First-principles data

β-RuP4 in P-1, neutral P vacancy (site 4 of 6), 30-atom cell, P-rich
functional: DFT (PBE)
formation energy: 3.17 eV

NbS2Cl2 in C2/m, sheet, 1 layer
functional: DFT (r2SCAN)
ionization potential: 5.88 eV

TiGeO4 in Cmmm, No. 65, neutral Ge-site vacancy, 24-site supercell
functional: DFT-LDA
net spin moment of the cell: 3.999 μB
largest spin moment on one atom: 1.033 μB

Li2TaPO6 in R3, No. 146
functional: DFT (PBEsol)
calculated widest gap near the Fermi level: 3.702 eV
calculated gap between filled and empty levels: 3.702 eV